{"formula": "amorphous InGaZnO4 of low density (4.75 g/cm³)", "case": "O atom (bonded to 2 In, 1 Ga and 1 Zn; 2.74 Å from the defect) at an O vacancy holding two H (charge 0; as two H on metals; the missing O was bonded to 2 In, 1 Ga and 1 Zn; nearest metals In at 2.0 Å, Ga at 2.3 Å, In at 2.5 Å, Zn at 2.5 Å and Zn at 3.4 Å)", "xc": "HSE06 on r2SCAN geometries", "remark": "such values missed their lab check; a learned potential made the glass", "quadrupole coupling C_Q of ¹⁷O [MHz]": 2.77}